At the r2SCAN level, a (110)-oriented CuCo₃ surface (P4/mmm, no. 123) (t_film = 5.2 Å) shows an E_vac − EF of 4.47 eV.